DFT results

According to r2SCAN, OSrTeZn (P2$_1$2$_1$2$_1$, orthorhombic) has an average atomic basin volume of strontium from Bader analysis of 19.3 Å3, an average atomic basin volume of zinc from Bader analysis of 13.6 Å3, an average atomic basin volume of oxygen from Bader analysis of 15.9 Å3 and an average atomic basin volume of tellurium from Bader analysis of 43.6 Å3.
According to r²SCAN+U, ZnCrO(AsO4) (Pnma) has a hull distance of 63 meV atom⁻¹ and a calculated density of 4.73 g/cm³.
At the r²SCAN+rVV10 shifted to the HSE06 gap level, Br$_2$I$_2$Th (C2/m, monoclinic) shows a direct-transition absorption onset at α = 1 × 10⁴ cm⁻¹ of 3.96 eV, a calculated absorption threshold measured from the band-gap energy of 0.30 eV, a direct-transition absorption onset at α = 10 × 10⁴ cm⁻¹ of 4.13 eV, a direct absorption coefficient at 589 nm of 0.00 per μm and a limiting efficiency of a 0.5-micrometre-thick solar cell based on the direct absorption spectrum of 0.1 %.
At the r2SCAN level, C$_2$CuTi$_4$Zn (P$\bar{6}$m2, hexagonal) shows a Ti 3d partial density of states at the Fermi level per eV per Ti atom of 0.81, a Cu 3d partial density of states at the Fermi level per eV per Cu atom of 0.15, a Zn 3d partial density of states at the Fermi level per eV per Zn atom of 0.012 and a C 2p partial density of states at the Fermi level per eV per C atom of 0.080.